Calculations on Mg7HgSe6Te2 in Amm2 with DFT (PBEsol) yield a length of lattice vector a of 4.317 Å, a length of lattice vector b of 17.26 Å, a unit cell dimension c of 12.08 Å, a density of 4.058 g/cm³ and a mean nearest-neighbor separation of 2.602 Å.
With MACE-MPA-0 (machine-learned potential), we obtain for Ta₃Nb₃CN₂ in P3m1 (-2.25% (0001) biaxial strain) a mean atomic volume of 13.2 Å³/atom.
With r2SCAN meta-GGA, we obtain for ordered Sn₀.₂₅Ge₀.₇₅ in P6₃mc a length of lattice vector a of 4.172 Å, a unit cell dimension c of 13.70 Å, a density of 5.415 g/cm³, a mean nearest-neighbor separation of 2.505 Å, a minimum distance from Ge to its nearest neighbors of 2.449 Å and a d_max from Ge to its first coordination shell of 2.668 Å.
Calculations on titanium tantalum nitride (TiTaN₂) in P6̄m2 with DFT-LDA yield a heat of formation of -1.82 eV/atom.
Calculations on 4H-carbon (uniaxial strain ε = -0.8% along [0001]) with DFT-LDA yield a computed min. direct gap of 5.207 eV. Experiment gives unstrained C (diamond, Fd-3m) a smallest direct gap of 7.3 eV (298 K).
Calculations on LaTiO₂S in P4/mmm with LAK yield a density of states within about 0.2 eV of the Fermi energy of 0.364 states/eV per atom.
With DFT (PBEsol), we obtain for lonsdaleite-type tin (-2% (112̄0) biaxial strain) (remark: without LO-TO splitting) a highest-frequency Γ mode without LO–TO splitting of 192 cm-1. In experiments on unstrained Sn (β-Sn, I41/amd), the highest zone-centre phonon is 132.5 cm⁻¹ (Γ5 mode, neutron scattering).
With revPBE, we obtain for NiRhCo₂ intermetallic in P3m1 a computed band gap of 0.00 eV.